Ca<sub>2</sub>N<sub>2</sub>F in C2/c, (001) plane strained biaxially by +2%, remaining dimensions unchanged
functional: PBEsol
density of states N(E) averaged over approximately E<sub>F</sub> ± 0.2 eV: 0.287 states/eV per atom
ΔE vs. the undeformed cell: 5.447 meV/atom
avg. in-plane stress (+ = tension): 2.873 GPa

AlZr<sub>2</sub>C in R-3m
functional: r2SCAN
density of states N(E) averaged over approximately E<sub>F</sub> ± 0.2 eV: 0.301 states/eV per atom
avg. Fermi velocity v<sub>F</sub>: 5.282 10⁵ m/s

RhMn in Pmma
functional: r2SCAN
remark: not the ground state; doubtful
density of states N(E) averaged over approximately E<sub>F</sub> ± 0.2 eV: 0.912 states/eV per atom
avg. Fermi velocity v<sub>F</sub>: 3.594 10⁵ m/s

MoSSe in P21/m
functional: SOGGA
density of states N(E) averaged over approximately E<sub>F</sub> ± 0.2 eV: 0.244 states/eV per atom

AlPt<sub>6</sub>Sc in P4/mmm
functional: WC
density of states N(E) averaged over approximately E<sub>F</sub> ± 0.2 eV: 0.643 states/eV per atom

PdSbAs in Pmn2<sub>1</sub>, biaxial ε<sub>∥</sub> = +0.8%, (001) plane
functional: r²SCAN+SOC
density of states N(E) averaged over approximately E<sub>F</sub> ± 0.2 eV: 0.362 states/eV per atom
ΔE vs. the undeformed cell: 1.666 meV/atom
avg. in-plane stress (+ = tension): 1.560 GPa

V<sub>2</sub>TiScP<sub>2</sub> in I4mm
functional: r2SCAN
density of states N(E) averaged over approximately E<sub>F</sub> ± 0.2 eV: 0.368 states/eV per atom

diplatinum silicide in Fm-3m
functional: r2SCAN
density of states N(E) averaged over approximately E<sub>F</sub> ± 0.2 eV: 0.545 states/eV per atom
avg. Fermi velocity v<sub>F</sub>: 5.309 10⁵ m/s

AlSr in Cmcm
functional: r²SCAN+D3(BJ)
density of states N(E) averaged over approximately E<sub>F</sub> ± 0.2 eV: 0.823 states/eV per atom
avg. Fermi velocity v<sub>F</sub>: 3.456 10⁵ m/s

Co<sub>2</sub>IrNb in P4/mmm, biaxial ε<sub>∥</sub> = -1.6%, (110) plane
functional: HSE06
density of states N(E) averaged over approximately E<sub>F</sub> ± 0.2 eV: 0.311 states/eV per atom
avg. Fermi velocity v<sub>F</sub>: 5.453 10⁵ m/s
ΔE vs. the undeformed cell: 12.85 meV/atom
avg. in-plane stress (+ = tension): -10.37 GPa

AlZn<sub>2</sub>Mo in P4/mmm, shear strain of +3% between the [100] and [001] directions
functional: HSE06
density of states N(E) averaged over approximately E<sub>F</sub> ± 0.2 eV: 0.411 states/eV per atom
avg. Fermi velocity v<sub>F</sub>: 4.913 10⁵ m/s
ΔE vs. the undeformed cell: 4.219 meV/atom
shear stress: 3.197 GPa

Cu<sub>6</sub>IrSc in Fm-3m
functional: HSE06
density of states N(E) averaged over approximately E<sub>F</sub> ± 0.2 eV: 0.269 states/eV per atom